DFT results

When a pair of neutral Li and Os atoms in vacuum (lowest-energy state found, classical scattering from the repulsive branch, as a function of c.m. collision energy) is calculated with scalar-relativistic r²SCAN (remark: not checked against measurements), the momentum-transfer cross section (at 100 eV) is 2.06 Å², the momentum-transfer cross section (at 300 eV) is 1.14 Å², the momentum-transfer cross section (at 1000 eV) is 0.523 Å² and the momentum-transfer cross section (at 3000 eV) is 0.222 Å².

When a pair of neutral B and Cs atoms in vacuum (lowest-energy state found, classical scattering from the repulsive branch, as a function of c.m. collision energy) is calculated with scalar-relativistic CCSD(T) (remark: not checked against measurements; the basis may hold a barely bound electron too tightly), the momentum-transfer cross section (at 1000 eV) is 0.742 Å² and the momentum-transfer cross section (at 3000 eV) is 0.309 Å².

When an isolated pair of neutral Pd and Sb atoms (lowest electronic state found, classical scattering by the repulsive part of the potential, by centre-of-mass energy) is calculated with scalar-relativistic ωB97M-V (remark: not checked against measurements), the momentum-transfer cross section (at 100 eV) is 5.34 Å², the momentum-transfer cross section (at 300 eV) is 3.51 Å², the momentum-transfer cross section (at 1000 eV) is 1.96 Å² and the momentum-transfer cross section (at 3000 eV) is 1.07 Å².

We ran scalar-relativistic LDA on a pair of neutral Ga and Cs atoms in vacuum (lowest-energy state found, classical scattering from the repulsive branch, as a function of c.m. collision energy) (remark: not checked against measurements) and found that its momentum-transfer cross section (at 100 eV) is 4.88 Å², its momentum-transfer cross section (at 300 eV) is 2.99 Å², its momentum-transfer cross section (at 1000 eV) is 1.67 Å² and its momentum-transfer cross section (at 3000 eV) is 0.875 Å².

When an isolated pair of neutral Cu and Os atoms (lowest electronic state found, classical scattering by the repulsive part of the potential, by centre-of-mass energy) is calculated with scalar-relativistic ωB97M-V (remark: not checked against measurements), the momentum-transfer cross section (at 100 eV) is 4.23 Å², the momentum-transfer cross section (at 300 eV) is 2.75 Å², the momentum-transfer cross section (at 1000 eV) is 1.60 Å² and the momentum-transfer cross section (at 3000 eV) is 0.908 Å².

When an isolated pair of neutral F and Tc atoms (lowest electronic state found, classical scattering by the repulsive part of the potential, by centre-of-mass energy) is calculated with scalar-relativistic MP2 (remark: not checked against measurements), the momentum-transfer cross section (at 100 eV) is 2.65 Å², the momentum-transfer cross section (at 300 eV) is 1.63 Å² and the momentum-transfer cross section (at 1000 eV) is 0.855 Å².

When a pair of neutral Rb and Lu atoms in vacuum (lowest-energy state found, classical scattering from the repulsive branch, as a function of c.m. collision energy) is calculated with scalar-relativistic MP2 (remark: not checked against measurements), the momentum-transfer cross section (at 100 eV) is 5.09 Å², the momentum-transfer cross section (at 300 eV) is 3.18 Å², the momentum-transfer cross section (at 1000 eV) is 1.77 Å² and the momentum-transfer cross section (at 3000 eV) is 0.989 Å².

We ran scalar-relativistic LDA on a pair of neutral N and Lu atoms in vacuum (lowest-energy state found, classical scattering from the repulsive branch, as a function of c.m. collision energy) (remark: not checked against measurements) and found that its momentum-transfer cross section (at 100 eV) is 2.56 Å², its momentum-transfer cross section (at 300 eV) is 1.61 Å², its momentum-transfer cross section (at 1000 eV) is 0.831 Å² and its momentum-transfer cross section (at 3000 eV) is 0.398 Å².

We ran scalar-relativistic ωB97M-V on a pair of neutral Rh and Ba atoms in vacuum (lowest-energy state found, classical scattering from the repulsive branch, as a function of c.m. collision energy) (remark: not checked against measurements) and found that its momentum-transfer cross section (at 100 eV) is 5.13 Å², its momentum-transfer cross section (at 300 eV) is 3.48 Å², its momentum-transfer cross section (at 1000 eV) is 2.01 Å² and its momentum-transfer cross section (at 3000 eV) is 1.09 Å².

When an isolated pair of neutral Cu and Pt atoms (lowest electronic state found, classical scattering by the repulsive part of the potential, by centre-of-mass energy) is calculated with scalar-relativistic Hartree-Fock (remark: not checked against measurements), the momentum-transfer cross section (at 100 eV) is 4.43 Å², the momentum-transfer cross section (at 300 eV) is 2.84 Å², the momentum-transfer cross section (at 1000 eV) is 1.63 Å² and the momentum-transfer cross section (at 3000 eV) is 0.922 Å².

We ran scalar-relativistic ωB97M-V on a pair of neutral Li and Al atoms in vacuum (lowest-energy state found, classical scattering from the repulsive branch, as a function of c.m. collision energy) (remark: not checked against measurements) and found that its momentum-transfer cross section (at 100 eV) is 1.34 Å², its momentum-transfer cross section (at 300 eV) is 0.627 Å², its momentum-transfer cross section (at 1000 eV) is 0.202 Å² and its momentum-transfer cross section (at 3000 eV) is 0.0608 Å².

When a pair of neutral As and Se atoms in vacuum (lowest-energy state found, classical scattering from the repulsive branch, as a function of c.m. collision energy) is calculated with scalar-relativistic LDA (remark: not checked against measurements), the momentum-transfer cross section (at 100 eV) is 4.00 Å², the momentum-transfer cross section (at 300 eV) is 2.48 Å², the momentum-transfer cross section (at 1000 eV) is 1.38 Å² and the momentum-transfer cross section (at 3000 eV) is 0.721 Å².

When a pair of neutral S and Mo atoms in vacuum (lowest-energy state found, classical scattering from the repulsive branch, as a function of c.m. collision energy) is calculated with scalar-relativistic MP2 (remark: not checked against measurements; less sure, as one determinant describes the pair poorly), the momentum-transfer cross section (at 100 eV) is 3.81 Å², the momentum-transfer cross section (at 300 eV) is 2.36 Å², the momentum-transfer cross section (at 1000 eV) is 1.18 Å² and the momentum-transfer cross section (at 3000 eV) is 0.569 Å².

We ran scalar-relativistic LDA on a pair of neutral Se and Xe atoms in vacuum (lowest-energy state found, classical scattering from the repulsive branch, as a function of c.m. collision energy) (remark: not checked against measurements) and found that its momentum-transfer cross section (at 100 eV) is 5.29 Å², its momentum-transfer cross section (at 300 eV) is 3.26 Å², its momentum-transfer cross section (at 1000 eV) is 1.78 Å² and its momentum-transfer cross section (at 3000 eV) is 0.929 Å².

When an isolated pair of neutral Lu and Hf atoms (lowest electronic state found, classical scattering by the repulsive part of the potential, by centre-of-mass energy) is calculated with scalar-relativistic ωB97M-V (remark: not checked against measurements), the momentum-transfer cross section (at 100 eV) is 5.09 Å², the momentum-transfer cross section (at 300 eV) is 3.38 Å², the momentum-transfer cross section (at 1000 eV) is 2.06 Å² and the momentum-transfer cross section (at 3000 eV) is 1.23 Å².

We ran scalar-relativistic CCSD(T) on an isolated pair of neutral Ag and Sn atoms (lowest electronic state found, classical scattering by the repulsive part of the potential, by centre-of-mass energy) (remark: not checked against measurements) and found that its momentum-transfer cross section (at 100 eV) is 5.38 Å² and its momentum-transfer cross section (at 300 eV) is 3.53 Å².

When a pair of neutral C and Re atoms in vacuum (lowest-energy state found, classical scattering from the repulsive branch, as a function of c.m. collision energy) is calculated with scalar-relativistic ωB97M-V (remark: not checked against measurements), the momentum-transfer cross section (at 100 eV) is 2.58 Å², the momentum-transfer cross section (at 300 eV) is 1.59 Å², the momentum-transfer cross section (at 1000 eV) is 0.794 Å² and the momentum-transfer cross section (at 3000 eV) is 0.373 Å².

When a pair of neutral Nb and Ag atoms in vacuum (lowest-energy state found, classical scattering from the repulsive branch, as a function of c.m. collision energy) is calculated with scalar-relativistic LDA (remark: not checked against measurements), the momentum-transfer cross section (at 100 eV) is 4.75 Å², the momentum-transfer cross section (at 300 eV) is 3.08 Å², the momentum-transfer cross section (at 1000 eV) is 1.79 Å² and the momentum-transfer cross section (at 3000 eV) is 0.966 Å².

We ran scalar-relativistic CCSD(T) on a pair of neutral K and Ga atoms in vacuum (lowest-energy state found, classical scattering from the repulsive branch, as a function of c.m. collision energy) (remark: not checked against measurements) and found that its momentum-transfer cross section (at 100 eV) is 3.69 Å², its momentum-transfer cross section (at 300 eV) is 2.08 Å², its momentum-transfer cross section (at 1000 eV) is 1.05 Å² and its momentum-transfer cross section (at 3000 eV) is 0.518 Å².

We ran scalar-relativistic r²SCAN on a pair of neutral Ge and Pb atoms in vacuum (lowest-energy state found, classical scattering from the repulsive branch, as a function of c.m. collision energy) (remark: not checked against measurements) and found that its momentum-transfer cross section (at 100 eV) is 4.87 Å², its momentum-transfer cross section (at 300 eV) is 3.20 Å², its momentum-transfer cross section (at 1000 eV) is 1.84 Å² and its momentum-transfer cross section (at 3000 eV) is 1.01 Å².

We ran scalar-relativistic LDA on a pair of neutral F and Rh atoms in vacuum (lowest-energy state found, classical scattering from the repulsive branch, as a function of c.m. collision energy) (remark: not checked against measurements) and found that its momentum-transfer cross section (at 100 eV) is 2.73 Å², its momentum-transfer cross section (at 300 eV) is 1.66 Å², its momentum-transfer cross section (at 1000 eV) is 0.865 Å² and its momentum-transfer cross section (at 3000 eV) is 0.403 Å².

When a pair of neutral V and Se atoms in vacuum (lowest-energy state found, classical scattering from the repulsive branch, as a function of c.m. collision energy) is calculated with scalar-relativistic r²SCAN (remark: not checked against measurements), the momentum-transfer cross section (at 100 eV) is 3.84 Å², the momentum-transfer cross section (at 300 eV) is 2.35 Å², the momentum-transfer cross section (at 1000 eV) is 1.19 Å² and the momentum-transfer cross section (at 3000 eV) is 0.593 Å².

We ran scalar-relativistic r²SCAN on a pair of neutral Y and Ru atoms in vacuum (lowest-energy state found, classical scattering from the repulsive branch, as a function of c.m. collision energy) (remark: not checked against measurements) and found that its momentum-transfer cross section (at 100 eV) is 4.43 Å², its momentum-transfer cross section (at 300 eV) is 2.98 Å², its momentum-transfer cross section (at 1000 eV) is 1.72 Å² and its momentum-transfer cross section (at 3000 eV) is 0.902 Å².

We ran scalar-relativistic ωB97M-V on a pair of neutral Sc and Lu atoms in vacuum (lowest-energy state found, classical scattering from the repulsive branch, as a function of c.m. collision energy) (remark: not checked against measurements) and found that its momentum-transfer cross section (at 100 eV) is 4.15 Å², its momentum-transfer cross section (at 300 eV) is 2.58 Å², its momentum-transfer cross section (at 1000 eV) is 1.43 Å² and its momentum-transfer cross section (at 3000 eV) is 0.754 Å².